Calculated properties

RPBE predicts that Ag self-diffusion along the Σ17 (410)[001] symmetric tilt grain boundary in fcc Ag (remark: the same calculation in r2SCAN missed its lab check; may depend on the cell's width) has a migration barrier of the Ag self-interstitial (along [1-40]) of 0.66 eV.